Calculated properties

ordered In0.5Ga0.5As, In primary knock-on atom (PKA), CuAu-ordered ZB, knock-on atom with 4 As neighbours, 144-atom box at 0 K, near-[111] recoil (≈3° off), 2° off the nearest bond, undeflected path passing 0.1 Å from the As atom 2.6 Å ahead by r2SCAN molecular dynamics (remark: not checked against measurements; from the kinematics of one head-on collision with a free atom) => threshold H ion energy for any lasting displacement damage 301 eV, threshold He ion energy for any lasting displacement damage 79.9 eV, threshold B ion energy for any lasting displacement damage 33.1 eV, threshold F ion energy for any lasting displacement damage 21.3 eV, threshold Ar ion energy for any lasting displacement damage 13.6 eV, threshold As ion energy for any lasting displacement damage 10.9 eV
WS2, S primary knock-on atom (PKA), 2H polytype, 3 W bonds, 150-atom cell, 0 K, lattice relaxed with r2SCAN+rVV10, recoil direction [0.7 0.3 -1 0.48], 31° from a bond, straight path passing 0.8 Å from the S atom 4.4 Å ahead by r2SCAN molecular dynamics (remark: not checked against measurements; from the kinematics of one head-on collision with a free atom) => threshold H ion energy for any lasting displacement damage 455 eV, threshold He ion energy for any lasting displacement damage 136 eV, threshold B ion energy for any lasting displacement damage 71.3 eV, threshold F ion energy for any lasting displacement damage 57.6 eV, threshold Ar ion energy for any lasting displacement damage 54.5 eV, threshold As ion energy for any lasting displacement damage 64.1 eV
Si2N2O, recoiling O atom, sinoite structure, axes c < b < a, bonded to 2 Si, 200-atom cell at 0 K, kicked about 3° off the line of one of its bonds, towards that neighbour, 3° from pointing at a bonded neighbour, 84° from the c axis, on a line that passes 0.1 Å from the Si atom 1.6 Å ahead by r2SCAN molecular dynamics (remark: this method missed its lab check in oxides; the pseudopotentials are a few % off in the closest collision; a lower window of damage may have been missed; from the kinematics of one head-on collision with a free atom) => threshold H ion energy for any lasting displacement damage 220 eV, threshold He ion energy for any lasting displacement damage 76.7 eV, threshold B ion energy for any lasting displacement damage 51.0 eV, threshold F ion energy for any lasting displacement damage 49.5 eV, threshold Ar ion energy for any lasting displacement damage 60.1 eV, threshold As ion energy for any lasting displacement damage 84.7 eV